1. Ti2Mn3Al (space group #194): r²SCAN largest atomic moment 2.86 μB, magnetisation 0.00 T, size of the spin polarisation at Fermi level 0.00 %, lead of parallel spins over the best other order -181 meV per magnetic atom
2. Ba2V2Se5 (space group #2): r²SCAN density 5.19 g/cm³, energy above competing phases 40 meV/atom, cohesive energy 4.47 eV/atom, states at Fermi level 0.28 per eV per atom
3. La5Mn3N8 (space group #123): r²SCAN bulk modulus 116 GPa
4. Be2PdBr4Cl2 (space group #12): optB86b-vdW binding energy of chains 131 meV/Å, free chain's energy above the lowest solid 151 meV/Å
5. CuFeO(OH)2F (space group P-1): r2SCAN+U+rVV10 density 4.42 g/cm³, energy above competing phases 34 meV/atom
6. Ni3SiO5 (space group #166): r2SCAN+U magnetic moment 0.00 μB per atom
7. YSc3Fe6Si2 (space group #156), u: 6.2, j: 0.6, double counting: fixed, bands: pbesol, kelvin: 600: PBEsol+DMFT at 600 K with U = 6.2 eV, J = 0.6 eV and a fixed double counting, paramagnetic paramagnet's gap by DMFT 0.0 eV, mass enhancement by DMFT 2.07, electronic heat capacity coefficient γ by DMFT, per formula unit 188.5 mJ/(mol K²), paramagnet's largest lasting local moment along one axis by DMFT 0.88 μB, largest instantaneous local moment along one axis by DMFT 1.89 μB
8. Cd4TlBiAs4 (space group #10): r2SCAN+rVV10 volume 25.1 Å³ per atom